Computed values

| Formula | Theory | Remark | Result |
|---|---|---|---|
| amorphous Ta72Ba28 oxide | r2SCAN+rVV10 | a learned potential made the glass | phonon heat capacity Cv(100 K) in the harmonic approximation 0.140 J/(g K); phonon heat capacity Cv(150 K) in the harmonic approximation 0.194 J/(g K); phonon heat capacity Cv(200 K) in the harmonic approximation 0.235 J/(g K); phonon heat capacity Cv(250 K) in the harmonic approximation 0.266 J/(g K); phonon heat capacity Cv(300 K) in the harmonic approximation 0.289 J/(g K); phonon heat capacity Cv(400 K) in the harmonic approximation 0.320 J/(g K) |
| non-crystalline Si0.87Al0.13O0.91N0.68 | r2SCAN+rVV10 | a learned potential made the glass; this method failed its lab check; its conductivities tend to be low | κAF at 100 K 0.441 W/m·K; κAF at 150 K 0.680 W/m·K; κAF at 200 K 0.860 W/m·K; κAF at 250 K 0.994 W/m·K; κAF at 400 K 1.24 W/m·K; κAF at 500 K 1.32 W/m·K |